Calculated properties

Ti4KC2O3 [R-3m] by r²SCAN → ρ 4.61 g/cm³, energy above the convex hull of competing phases 18 meV/atom, cohesive energy per atom 6.38 eV/atom, total DOS at the Fermi energy 0.33 per eV per atom
InO2H [Pmn21] by GGA-PBE → ρ 5.89 g/cm³, energy above the convex hull of competing phases 4 meV/atom, cohesive energy per atom 4.08 eV/atom [experiment: density = 6.25 g/cm³ (X-ray density)]
TaAs2 [C2/m] by GGA-PBE → ρ 10.00 g/cm³, energy above the convex hull of competing phases -108 meV/atom, cohesive energy per atom 5.16 eV/atom, total DOS at the Fermi energy 0.09 per eV per atom [experiment: density = 10.34 g/cm³ (NbAs2 type, X-ray density, X-ray diffraction)]
IrNaSe2 [R-3m] by r2SCAN+rVV10 → ρ 7.69 g/cm³, cohesive energy per atom 4.24 eV/atom
W4O11Cl2 [P6mm] by r²SCAN → ρ 5.25 g/cm³, energy above the convex hull of competing phases 50 meV/atom, cohesive energy per atom 5.97 eV/atom
magnetite (Fe3O4) by GGA-PBE → ρ 5.21 g/cm³, energy above the convex hull of competing phases -42 meV/atom, cohesive energy per atom 5.15 eV/atom, total DOS at the Fermi energy 0.46 per eV per atom [experiment: density = 5.17 g/cm³ (magnetite), cohesive energy = 4.97 eV per atom]
Zn4KSbO7 [P63mc] by r²SCAN → ρ 5.47 g/cm³, energy above the convex hull of competing phases -7 meV/atom, cohesive energy per atom 3.94 eV/atom
delafossite AlCuO2 [R-3m] by r²SCAN → ρ 5.14 g/cm³, energy above the convex hull of competing phases -27 meV/atom, cohesive energy per atom 5.58 eV/atom [experiment: density = 5.06 g/cm³ (delafossite)]
Fe2Ba3TeO9 [P63/mmc] by r2SCAN+U → ρ 6.45 g/cm³, energy above the convex hull of competing phases 41 meV/atom
SnCu [P-6m2] by r2SCAN+rVV10 → ρ 7.60 g/cm³, energy above the convex hull of competing phases 246 meV/atom, cohesive energy per atom 3.57 eV/atom, total DOS at the Fermi energy 0.42 per eV per atom
MnCO3 [P6322] by r2SCAN+U → ρ 3.61 g/cm³ [experiment: MnCO3 (rhombohedral, R-3c): density = 3.7 g/cm³ (single crystal)]
BiMg2GaS5 [P3m1] by r²SCAN → ρ 4.14 g/cm³, energy above the convex hull of competing phases 37 meV/atom, cohesive energy per atom 3.65 eV/atom